CHC(O)CH2O adsorbed on Cu(111)
functional: rev-vdW-DF2
net Bader charge on the adsorbate: -1.39 e
work function change on adsorption (one adsorbate per 0.9 nm²): -0.28 eV
highest harmonic wavenumber of the adsorbate: 2971 cm-1

gas-phase dissociation NHiPr → iPr + NH, parent molecule: isopropylaminyl radical
functional: ωB97M-V//ωB97X-D3(BJ)
remark: not checked against measurements
bond dissociation energy at 0 K: 3.32 eV

pristine monoclinic ZrO2(-111), C atom (bonded to H and 2 C; one of 3 alike) of intact adsorbed pyridine, adsorbed at an areal density of 0.75/nm²
functional: PBEsol ΔSCF on r²SCAN+rVV10 geometries
remark: its lab check passed, but had no case like this
core-level C 1s binding energy (from the vacuum level of the adsorbate-free surface, calibrated to one measured line): 290.85 eV

(2×1)-reconstructed Si(100) surface with one Si–OH and one Si–H per dimer, all Si–OH on the same side of the row, O atom (in O3Ru; bonded to Ru, and to Si of the surface; accepting an H bond from O) of reacted RuO4 (split into O2Ru (on Si) and 2 × O (on Si)), adsorbed at an areal density of 0.85/nm²
functional: PBEsol ΔSCF on r²SCAN+rVV10 geometries
remark: not checked against measurements; other products may be lower; less sure, as electrons probably drifted into a level that the hole pulls down
core-level O 1s binding-energy shift (relative to O bonded to Ru in gaseous RuO4): -4.80 eV

gaseous Bi(OtBu)⁺, doublet, cation of: (tert-butoxo)bismuth
functional: ωB97X-D3(BJ)
zero-point energy: 3.423 eV

(2×2) phase of fcc-site O on Ir(111) at 1/4 ML coverage, Cl atom (bonded to Zr; one of 2 alike) of intact adsorbed ZrCl4, adsorbed at an areal density of 0.98/nm²
functional: r²SCAN ΔSCF on r²SCAN+rVV10 geometries
remark: not checked against measurements
core-level Cl 2p3/2 binding-energy shift (relative to Cl bonded to Zr in gaseous ZrCl4, after adding the adsorbate-free surface's work function): -2.42 eV
initial-state part of the Cl 2p3/2 shift (relative to Cl bonded to Zr in gaseous ZrCl4, after adding the adsorbate-free surface's work function): -0.43 eV
final-state (screening) part of the Cl 2p3/2 shift (relative to Cl bonded to Zr in gaseous ZrCl4, after adding the adsorbate-free surface's work function): -1.99 eV

I on P's site in free-standing monolayer phosphorene
functional: rev-vdW-DF2
most stable charge with Fermi level in mid gap: 0.00 e

cubic In2O3, substitutional Na impurity at the In site, charge -1, spin 1/2, on the In site with 6 O at a mean 2.18 Å, about C1 symmetry, nucleus: In with 6 O at 2.12 to 2.22 Å, 2.16 Å from the atom with the most spin
functional: PBEsol on HSE06 geometries
remark: this charge is never the stable one
quadrupole coupling eQVzz/h of ¹¹⁵In: -96.0 MHz
net spin on the atom (in its Voronoi cell): -0.006 electrons

a-InGaZnO4 (cooling rate 3 K/ps), O atom (neighbours Ga at 1.86 Å (which has 4 O), Zn at 1.94 Å (4 O), In at 2.09 Å (5 O)), melt-quench model no. 1, without defects, 1 eV smearing, energy calibration from the experimental ZnO peak position
functional: r²SCAN with a full core hole
remark: such values missed their lab check; a learned potential made the glass
onset of the O K-edge absorption (where the cross-section reaches 0.25 Mb): 531.83 eV
centroid of the O K-edge absorption (over 528 to 548 eV): 538.54 eV
peak energy of the O K-edge absorption (1st of 3 peaks): 533.4 eV
peak energy of the O K-edge absorption (2nd of 3 peaks): 537.6 eV
peak energy of the O K-edge absorption (3rd of 3 peaks): 543.4 eV

interstitial H near the interface of nitrided SiO2 on 4H-SiC(11-20), 5.3 Å into the 4H-SiC from interface 2, bonded to 1 C + 1 Si at charge +1, bonded to 4 Si at charge -1
functional: HSE06
remark: one site in one model; its depth differs with its charge
net spin moment (charge state -1): 0.00 μB
length of the H atom's shortest bond, to Si (charge state -1): 1.779 Å
intrinsic atomic orbital (IAO) charge of the H atom (charge state -1): -0.31 e

dissociative ionization of gaseous SbCl2(NCO) by electron impact to give SbCl2 + NCO⁺ + 2 e⁻
functional: r²SCAN-D4//ωB97X-D3(BJ)
remark: not checked against measurements
thermochemical threshold energy at 0 K: 14.99 eV

dangling bond on an N atom bonded to two Si, near the Si2N2O–Si(001) interface, a-Si2N2O side of interface 1, d = 0.4 Å
functional: TASK
remark: one site in one model; the defect moves or rebonds away from this site; the same calculation in HSE06 missed its lab check
transition level above valence band of Si (+1/0): 0.33 eV